DFT results

Q: What does r²SCAN give for Hf$_{2}$TiRh (space group P4/mmm)?
A: The D(E) averaged from about 0.2 eV below to about 0.2 eV above E$_{F}$ is 1.148 states/eV per atom.

Q: What does GGA-PBEsol give for Zn$_{3}$Pt$_{6}$CoNi$_{2}$ (space group C2/m)?
A: The lowest zone-centre optic mode frequency (negative when imaginary) is 43.07 cm^-1.

Q: What does PBEsol+DMFT give for LaNi3Si (space group P4mm)?
A: The largest paramagnetic-state d-shell local moment at long times is 0.101 μ_B, the maximum equal-time d-shell moment is 0.993 μ_B and the ratio of the quasiparticle effective mass to the band mass is 1.320.

Task: estimate the r²SCAN result for TiWVC$_{3}$ (space group P3m1).
Answer: atomic volume 9.8 Å3/atom